First-principles data

r²SCAN gives ScZrS2 [R-3m] (no spin) a calculated density of 4.69 g/cm³, an energy of cohesion of 5.73 eV per atom and a total density of states (TDOS) at EF of 0.54 per eV per atom.
r²SCAN predicts that Ba3NiO4 [R-3c] has a calculated density of 6.02 g/cm³, an energy above the convex hull of competing phases of 40 meV per atom and an energy of cohesion of 5.14 eV per atom.